rhombohedral La2CoMnO6 by r²SCAN+U → mean local plus induced spin moment per Co atom 3 μ_B, mean local plus induced spin moment per Mn atom 3 μ_B
C20H16CoN6O10 in P-1, triclinic by r²SCAN+rVV10 → mean local plus induced spin moment per Co atom 3 μ_B
NaMnCrCl6 in P-31c, trigonal by r²SCAN+U → mean local plus induced spin moment per Mn atom 5 μ_B, mean local plus induced spin moment per Cr atom 3 μ_B
EuAuAs in P63/mmc, hexagonal by r²SCAN+U → mean local plus induced spin moment per Eu atom 6.98 μ_B
Cr2Mn3Ga in P4/mmm, tetragonal by r2SCAN meta-GGA → mean local plus induced spin moment per Cr atom 3.14 μ_B
V2RhPt in P4/mmm by r2SCAN meta-GGA (remark: With all its spins parallel, the crystal lies 12 meV per spin above this order in r2SCAN, which is far less than in the model. So its spins don't follow the model, and none of these values can be relied on) → mean local plus induced spin moment per V atom 0.77 μ_B
Ba2AgNi3F12 in C2/m, monoclinic by r²SCAN+U → mean local plus induced spin moment per Ag atom 1 μ_B
C12H12Br6N6Re in P-1 by r²SCAN+rVV10 → mean local plus induced spin moment per Re atom 3 μ_B